Calculated properties

1. trigonal Sn2GeSeTe2 in P3m1: DFT (PBEsol) E_form -0.26 eV atom⁻¹
2. tetragonal In4AsP2Sb in I-42m: DFT (PBE) (remark: doubtful: it includes the strain energy of another functional's geometry) E_form -0.19 eV atom⁻¹
3. HfS3 in P21/m, sheet, 1 layer: PET-MAD-S 1.6 (machine-learned potential) (remark: doubtful: it includes the strain energy of another functional's geometry) E_form -1.40 eV atom⁻¹
4. orthorhombic SnZn2GeO6 in Ima2: DFT (r2SCAN) (remark: doubtful: it includes the strain energy of another functional's geometry) E_form -1.61 eV atom⁻¹
5. monoclinic MoSn2Ti2Se10 in C2: r2SCAN+rVV10 E_form -0.74 eV atom⁻¹
6. hexagonal Sn2NiFe in P6/mmm: DFT (LDA) (remark: doubtful: it includes the strain energy of another functional's geometry) E_form -0.15 eV atom⁻¹
7. monoclinic TiTlPSe5 in C2/m: PET-OMAD-S (machine-learned potential) E_form -0.54 eV atom⁻¹
8. orthorhombic TiGe2O6 in C222: rSCAN (remark: doubtful: it includes the strain energy of another functional's geometry) E_form -2.18 eV atom⁻¹
9. LiNbO3-type TiMgO3 in R3c: DFT (PBEsol) E_form -3.06 eV atom⁻¹ [experimental value: TiMgO3 (R-3): formation enthalpy = -1572.6 kJ/mol (298.15 K, solution calorimetry)]
10. monoclinic ReMoS2Se2 in P21/m, sheet, thickness 1 layer: DFT (LDA) (remark: doubtful: it includes the strain energy of another functional's geometry) E_form -0.58 eV atom⁻¹
11. hexagonal K3Sb: r2SCAN+rVV10 (remark: doubtful: it includes the strain energy of another functional's geometry) E_form -0.55 eV atom⁻¹ [experimental value: formation enthalpy = -188 kJ/mol (hexagonal DO18, 298 K)]
12. monoclinic HfZnO3 in C2/m: DFT (PBE) E_form -2.65 eV atom⁻¹
13. tetragonal Ag3Pd in I4/mmm: DFT (LDA) (remark: doubtful: it includes the strain energy of another functional's geometry) E_form 0.02 eV atom⁻¹
14. tetragonal Co2CaGe2 in I4/mmm: DFT (PBE) E_form -0.46 eV atom⁻¹
15. monoclinic TiZrP2Cl2 in Pm, sheet, thickness 1 layer: MACE-MPA-0+D3(BJ) (machine-learned potential) E_form -0.99 eV atom⁻¹
16. monoclinic ordered Bi2Se2.5Te0.5 in C2/m: PBE+D3(BJ) E_form -0.35 eV atom⁻¹
17. Pb2Ge2SSeTe2 in Pmm2: DFT (PBE) E_form -0.25 eV atom⁻¹
18. monoclinic PtRuGeSi in P21: PET-OMAD-S (machine-learned potential) E_form -0.49 eV atom⁻¹
19. trigonal Al3CuPt in P3m1: DFT (LDA) (remark: doubtful: it includes the strain energy of another functional's geometry) E_form -0.59 eV atom⁻¹
20. monoclinic ordered Mg0.8Zn0.2S in C2/m: DFT (PBE) E_form -1.24 eV atom⁻¹
21. monoclinic ordered GeS0.25Se0.75 in Pm: DFT (LDA) E_form -0.27 eV atom⁻¹
22. trigonal InAgSe2 in P3m1: PBE+D3(BJ) (remark: doubtful: it includes the strain energy of another functional's geometry) E_form -0.27 eV atom⁻¹ [experimental value: InAgSe2 (I-42d): formation enthalpy = -0.6265 eV/atom]
23. MgZnSi2N4 in P21: DFT (PBE) E_form -0.95 eV atom⁻¹
24. monoclinic ordered Al1.5Ga0.5O3 in Cm: DFT (PBE) (remark: doubtful: it includes the strain energy of another functional's geometry) E_form -2.63 eV atom⁻¹
25. tetragonal Al2CuRu in P4/mmm: MACE-MPA-0 (machine-learned potential) E_form -0.53 eV atom⁻¹
26. trigonal ordered Sc0.5Al0.5N in P3m1: revPBE (remark: doubtful: it includes the strain energy of another functional's geometry) E_form -1.48 eV atom⁻¹
27. orthorhombic PbCsCl3 in Amm2: PBEsol+D3(BJ) (remark: doubtful: it includes the strain energy of another functional's geometry) E_form -1.62 eV atom⁻¹
28. orthorhombic Cu2CoS4 in Imma: DFT (r2SCAN) E_form -0.32 eV atom⁻¹
29. orthorhombic BiPO4 in Cmcm: DFT (PBEsol) E_form -2.04 eV atom⁻¹ [experimental value: BiPO4 (monoclinic, P21/c): formation enthalpy = -2.026 eV/atom]
30. monoclinic AlCs3O3 in P21/c: DFT (PBEsol) E_form -1.98 eV atom⁻¹
31. rhombohedral BiI3 in R-3, sheet, 1 layer: DFT (LDA) E_form -0.77 eV atom⁻¹
32. orthorhombic In3YAs2Br6 in Fmmm: MACE-MPA-0 (machine-learned potential) E_form -0.80 eV atom⁻¹